Computed values

Calculations on rhombohedral ordered In0.2Ga0.6Al0.2N (space group R3m) (+1.6% biaxial strain in the (0001) plane, other dimensions held) with PET-OMat-S (machine-learned potential) (remark: without LO-TO splitting) yield a maximum zone-center phonon frequency (no LO-TO splitting) of 726 cm⁻¹.

With DFT-PBEsol, we obtain for tetragonal LiIn2SbTe2 (space group I-4m2) (+0.75% biaxial strain in the (110) plane) a computed min. direct gap of 0.341 eV.